Within r²SCAN, SrAuScS<sub>3</sub> in P2<sub>1</sub>/m, No. 11 is found to have a Sr phonon band center of 108 1/cm, an Au phonon band center of 101 1/cm, a Sc phonon band center of 198 1/cm and a S phonon band center of 227 1/cm.
Within r²SCAN, paracelsian-type SrGa<sub>2</sub>Si<sub>2</sub>O<sub>8</sub> is found to have a Sr phonon band center of 122 1/cm, a Ga phonon band center of 256 1/cm, a Si phonon band center of 595 1/cm and an O phonon band center of 504 1/cm.
Within r²SCAN, FeAsSe in P21/c is found to have a Fe phonon band center of 278 1/cm, an As phonon band center of 193 1/cm and a Se phonon band center of 211 1/cm.
Within r²SCAN, BaNiSn<sub>3</sub> in I4mm, No. 107 is found to have a Ba phonon band center of 90 1/cm, a Ni phonon band center of 159 1/cm and a Sn phonon band center of 105 1/cm.
α-copper(II) iodate was studied in r²SCAN, where its Cu phonon band center equals 193 1/cm, its I phonon band center equals 194 1/cm and its O phonon band center equals 406 1/cm.
Within r2SCAN+rVV10, Y2MgTe4 in Fd-3m is found to have an Y phonon band center of 131 1/cm, a Mg phonon band center of 214 1/cm and a Te phonon band center of 97 1/cm.
2H-tantalum diselenide was studied in r2SCAN+rVV10, where its Ta phonon band center equals 133 1/cm.
Within r2SCAN+rVV10, Sr2SbH in P4/nmm is found to have a Sr phonon band center of 108 1/cm, a Sb phonon band center of 93 1/cm and a H phonon band center of 843 1/cm.
Within r2SCAN+rVV10, C<sub>8</sub>H<sub>10</sub>Mn<sub>3</sub>N<sub>8</sub>O<sub>10</sub> in P2<sub>1</sub>/c, No. 14 is found to have a Mn phonon band center of 182 1/cm, a C phonon band center of 948 1/cm, an O phonon band center of 480 1/cm, a N phonon band center of 679 1/cm and a H phonon band center of 1696 1/cm.
Within r2SCAN+rVV10, Sr<sub>2</sub>YAgSe<sub>4</sub> in P2/m, No. 10 is found to have an Ag phonon band center of 36 1/cm, a Sr phonon band center of 120 1/cm, an Y phonon band center of 132 1/cm and a Se phonon band center of 127 1/cm.
Bi<sub>2</sub>In<sub>3</sub>S<sub>7</sub> in Cmc2<sub>1</sub>, No. 36 was studied in r2SCAN+rVV10, where its Bi phonon band center equals 72 1/cm, its In phonon band center equals 101 1/cm and its S phonon band center equals 197 1/cm.
CuZn(SO<sub>4</sub>)<sub>2</sub> in P2<sub>1</sub>/c, No. 14 was studied in r²SCAN, where its Cu phonon band center equals 193 1/cm, its Zn phonon band center equals 163 1/cm, its S phonon band center equals 686 1/cm and its O phonon band center equals 522 1/cm.
Ge2NaO6Sc in #15 was studied in r²SCAN, where its Na phonon band center equals 168 1/cm, its Sc phonon band center equals 293 1/cm, its Ge phonon band center equals 301 1/cm and its O phonon band center equals 463 1/cm.
CuPtPS<sub>2</sub> in Cmc2<sub>1</sub>, No. 36 was studied in r²SCAN, where its Cu phonon band center equals 138 1/cm, its Pt phonon band center equals 148 1/cm, its P phonon band center equals 369 1/cm and its S phonon band center equals 301 1/cm.
Within r2SCAN+rVV10, HgIn<sub>4</sub>As<sub>4</sub>Se in R3m, No. 160 is found to have an average phonon frequency of 137 1/cm, a Debye temperature Θ<sub>D</sub> based on the mean phonon frequency ⟨ω⟩ of 264 K, a largest frequency gap in the phonon band structure of 21 1/cm, a zero-point vibrational energy (ZPVE) of 25.6 meV atom⁻¹ and a specific heat at constant volume at 298 K of 0.229 J g⁻¹ K⁻¹.
Within r²SCAN, Ag<sub>6</sub>CrF<sub>12</sub> in R-3, No. 148 is found to have an average phonon frequency of 200 1/cm, a Debye temperature Θ<sub>D</sub> based on the mean phonon frequency ⟨ω⟩ of 384 K, a largest frequency gap in the phonon band structure of 58 1/cm, a zero-point vibrational energy (ZPVE) of 37.2 meV atom⁻¹ and a specific heat at constant volume at 298 K of 0.462 J g⁻¹ K⁻¹.